Calculated properties

Formula, Space group, Case, Method, Calculated smallest direct gap [eV], experimental value
gamma-Si₃N₄, Fd-3m, +1.6% equibiaxial strain in (110), HSE06@PBE, 4.429, "unstrained Si3N4 (c (cubic), Fd-3m): band gap = 4.8 eV"